An ordered monolayer of the carboxylic acid C13H10O2 (R-COOH → RCOO* + ½ H2, R = biphenyl-4-yl) on bare Ni(111) (3.21 molecules per nm², 1 per cell) was studied in BEEF-vdW on rev-vdW-DF2 geometries (remark: not checked against measurements; uncertain by about 0.2 μB), where its adsorption-induced change in the spin magnetic moment of the ferromagnetic slab equals 0.1 μB per molecule.